{"formula": "amorphous indium-gallium oxide (1:2 In:Ga)", "case": "48 Ga atoms, defect-free, quenched sample 7", "xc": "DFT-r2SCAN", "remark": "such values missed their lab check; a learned potential made the glass", "mean size of the quadrupole coupling C_Q of ⁷¹Ga (over all) [MHz]": 16.9, "mean size of the quadrupole coupling C_Q of ⁷¹Ga (over the 31 bonded to 4 O) [MHz]": 17.3, "mean size of the quadrupole coupling C_Q of ⁷¹Ga (over the 14 bonded to 5 O) [MHz]": 16.4, "mean size of the quadrupole coupling C_Q of ⁷¹Ga (over the 3 bonded to 6 O) [MHz]": 15.2}
{"formula": "amorphous Ga-Zn oxide (Ga:Zn = 1:5)", "case": "12 Ga atoms, defect-free, quenched sample 4", "xc": "HSE06 on r²SCAN geometries", "remark": "such values missed their lab check; a learned potential made the glass", "mean size of the quadrupole coupling C_Q of ⁷¹Ga (over all) [MHz]": 15.8}